[r²SCAN] ordered ZrNiPdIn0.5Al0.5 [P-4m2]: incompressibility = 157 GPa
[r2SCAN+rVV10] Mg2SrSb2 [P-3m1]: incompressibility = 43 GPa
[r²SCAN] Ta5TiC4 [C2/m]: incompressibility = 264 GPa
[r²SCAN] α-AlNa3F6: incompressibility = 58 GPa
[r²SCAN] Pd5HfSi [P4/mmm]: incompressibility = 189 GPa
[r²SCAN] BaZn6Ge2 [P4/mmm]: incompressibility = 61 GPa
[r2SCAN+rVV10] C4H3CuI2N2 [P21/c]: incompressibility = 21 GPa
[r²SCAN] Y6Ge2PS3 [C2/m]: incompressibility = 81 GPa